Computed values

When a near-interface V_O–N defect in the a-Al2O3/β-Ga2O3(-201) stack (distance from interface 2 into the amorphous Al2O3: 0.7 Å) is calculated with HISS (remark: one site in one model; a metastable level in HSE06; includes a wider rearrangement of the stack; an unsure charge correction; the same calculation in HSE06 missed its lab check), the Fermi-level position of the +5/+4 charge-state crossover above the β-Ga2O3 VBM is 2.42 eV.